Task: estimate the r2SCAN+rVV10 result for a free-standing (111) film of 5 cation layers cut from polar orthorhombic (Pca21) ZrO2 (polar axis c, with 2 × (O replaced by NH) on each face per 46 Å² cell) (remark: not checked against measurements).
Answer: mean cation Bader charge in cation layer 1 (counted from the polarization's positive face) 2.61 e, mean cation Bader charge in cation layer 2 (counted from the polarization's positive face) 2.68 e, mean cation Bader charge in cation layer 3 (counted from the polarization's positive face) 2.68 e, mean cation Bader charge in cation layer 4 (counted from the polarization's positive face) 2.64 e and mean cation Bader charge in cation layer 5 (counted from the polarization's positive face) 2.63 e

Q: What does r²SCAN give for an In atom (bonded to 5 O at 2.02 to 2.44 Å) in amorphous InGaZnO_x (In/Ga/Zn molar ratio 2/2/1) (undefected host, quenched structure no. 8) (remark: such values missed their lab check, which had only other elements; a learned potential made the glass)?
A: The quadrupole coupling C_Q of ¹¹⁵In is -339 MHz and the field-gradient asymmetry η is 0.20.

Task: estimate the r²SCAN result for molecular O2 trapped interstitially in an amorphous In/Ga/Zn oxide, In:Ga:Zn = 2:3:1 (charge -1, as a superoxide ion, with O bonded to Ga at 2.14 Å, In at 2.53 Å, In at 2.55 Å, and O bonded to In at 2.35 Å, In at 2.62 Å) (remark: a learned potential made the glass).
Answer: O-O bond length 1.345 Å, highest harmonic wavenumber of the defect's atoms, with the host held 1092 cm-1 and mean Bader charge of that O -0.45 e

Q: What does transition-state theory with Eckart tunneling on ωB97M-V//ωB97X-D3(BJ) give for the gas-phase reaction MoOF4 + HOSiH2OSiH2OH → MoO(OSiH2OSiH2OH)F3 + HF (second reactant: a molecular model of a pair of neighbouring silanols; surface modeled: silica) (remark: not checked against measurements; a proton relay through the neighboring OH wasn't searched, and can be far lower)?
A: The log10 of the rate constant in cm³ molecule⁻¹ s⁻¹ (100 °C, high-pressure limit) is -16.4, the log10 of the rate constant in cm³ molecule⁻¹ s⁻¹ (200 °C, high-pressure limit) is -16.3, the log10 of the rate constant in cm³ molecule⁻¹ s⁻¹ (300 °C, high-pressure limit) is -16.2 and the log10 of the rate constant in cm³ molecule⁻¹ s⁻¹ (400 °C, high-pressure limit) is -16.1.

Task: estimate the r2SCAN+rVV10 result for the reaction AlH* + F* + H2(g) → AlH2* + HF(g) at a top Al atom (originally bonded to 3 F and 3 O) on fluorinated α-Al2O3(0001) with 10.2 F/nm² (1.37 nm² cell of a rebuilt version of the surface) (remark: not checked against measurements; a state may be metastable; the starting site has a lower form; the surface has many rebuilt forms, and lower ones may exist).
Answer: reaction energy of the ligand's uptake 2.91 eV

Q: What does RPBE give for OH on TiN(111) with θ(O) = 1 ML in the next N lattice positions and θ(H) = 1/3 ML on top of the O (associative (non-dissociative) adsorption at 1.08 nm⁻²) (remark: an idealized termination; at best metastable, as a reacted form is lower in r2SCAN+rVV10; a bond of the surface opens)?
A: The shortest bond from adsorbate O to surface Ti is 1.84 Å.

Task: estimate the transition-state theory on r2SCAN+rVV10 result for the reaction [C5H7O2]* + HfCp2Cl2 → Cl* + [C5H7O2]Hf(C5H5)2Cl* (HfCp2Cl2 = dichlorobis(cyclopentadienyl)hafnium) at a full inhibitor layer of acetylacetone (enol) (bound by Hacac → C5H7O2* + ½ H2; 2.5 per nm²) on clean Ru(0001) (1.57 nm² slab cell, gas phase at 10 Pa) (remark: not checked against measurements; an unconfirmed saddle; the product can fall back, so it assumes a further step that takes 1 s; with estimated vibrations).
Answer: log10 of the net rate per site in s⁻¹, ignoring competing reactions (150 °C) -2.2, log10 of the net rate per site in s⁻¹, ignoring competing reactions (250 °C) -2.3 and log10 of the net rate per site in s⁻¹, ignoring competing reactions (350 °C) -3.6

Q: What does PBEsol give for polar orthorhombic (Pca21) ZrO2 with Ga on 12.5% of the cation sites and F on 6.25% of the anion sites (stress-free, one quasi-random Zr28Ga4O60F4 cell, uniform polarization reversal through the tetragonal structure) (remark: the same calculation in r2SCAN+rVV10 missed its lab check; real films switch at far lower fields)?
A: The intrinsic coercive field from the path's steepest slope (forward) is 7.6 MV/cm and the intrinsic coercive field from the path's steepest slope (backward) is 3.2 MV/cm.

Q: What does HSE06 give for the N–Al complex (N(Si)–Al(Si)) in Si (charge -1, spin 1/2, about Cs symmetry, nucleus: Si with 4 Si at 2.33 to 2.35 Å, 2.33 Å from the atom with the most spin)?
A: The net spin on the atom (in its Voronoi cell) is 0.025 electrons, the net s spin on the atom (in its PAW sphere) is -0.001 electrons, the net p spin on the atom (in its PAW sphere) is -0.002 electrons and the net d spin on the atom (in its PAW sphere) is 0.005 electrons.

Task: estimate the r2SCAN with semicore states result for an O atom (bonded to 1 In, 2 Ga and 1 Zn at 1.89 to 2.26 Å) in amorphous InGaZnO_x (In/Ga/Zn molar ratio 1/1/2) (undefected host, quenched structure no. 2) (remark: such values missed their lab check; a learned potential made the glass).
Answer: quadrupole coupling C_Q of ¹⁷O 3.09 MHz

Task: estimate the r²SCAN result for Ag diffusion via vacancies in CuAl2 in I4/mcm (substituting for Al, as a complex with a vacant Al site) (remark: not checked against measurements; activation energies built on it missed their lab check).
Answer: migration barrier (within the (110) plane) 0.84 eV, upper bound on the migration barrier (in all three dimensions) 1.24 eV and top of the highest hop in which the guest moves (above the lowest guest-vacancy pair) 0.84 eV

Task: estimate the HSE06 ΔSCF on r2SCAN+rVV10 geometries result for a C atom (in C8H25HfN4; bonded to 3 H and N; C-N 1.44 Å; one of 6 alike) of reacted Hf(NMe2)4 (turned into C8H25HfN4 (with H from the slab, on O)) on β-Si3N4(0001) with 6.0 OH and 6.0 NH per nm² (coverage 0.67 per nm²) (remark: its lab check passed, but had no case like this; the surface is metastable, as it has a lower form; other products may be lower).
Answer: core-level C 1s binding energy (from the vacuum level of the adsorbate-free surface, calibrated to one measured line) 290.72 eV

Task: estimate the PBE0-D3(BJ) result for gaseous [Cd(OH)2]2 (remark: a structure keeps a stray imaginary mode).
Answer: shortest Cd-O distance (centre to ligand) 1.992 Å, longest Cd-O distance (centre to ligand) 2.164 Å, intrinsic atomic orbital charge on the central Cd 1.46 e, Bader charge on the central Cd 1.26 e and distance between the two central atoms 3.376 Å

Q: What does HSE06 on r2SCAN geometries give for a Zn atom (bonded to 4 O at 1.92 to 2.12 Å) in low-density non-crystalline InGaZnO4 (mass density 4.75 g/cm³) (undefected host, quenched structure no. 4) (remark: such values missed their lab check; a learned potential made the glass)?
A: The quadrupole coupling C_Q of ⁶⁷Zn is 33.5 MHz.

Q: What does r²SCAN give for an As dopant on a Hf site (As(Hf)) in baddeleyite-type HfO2 (lowest-energy configuration for each charge state) (remark: not checked against measurements)?
A: The relaxation volume (charge +1, Fermi level at the valence band top) is -3.7 Å³, the relaxation volume (charge +1, Fermi level at the conduction band bottom) is -2.9 Å³, the slope of the formation energy with tensile biaxial strain in the (001) plane (charge +1, Fermi level at the valence band top) is 233 meV/% and the slope of the formation energy with tensile strain under uniaxial stress along [100] (charge +1, Fermi level at the valence band top) is 65 meV/%.

Q: What does harmonic transition-state theory on optB88-vdW//rev-vdW-DF2 give for the dissociation of adsorbed CH3C(CH3)NC into adsorbed CH3C(CH2)NC and H on Ni/Si-terminated NiSi(111) at a preadsorbed Si coverage of 13.0 nm⁻² (periodic surface cell of 1.16 square nanometres) (remark: the same calculation in rev-vdW-DF2 missed its lab check on clean surfaces' barriers; the surface itself rearranges)?
A: The log10 of the backward rate constant in s⁻¹ (300 °C, per site at unit coverages) is 4.6.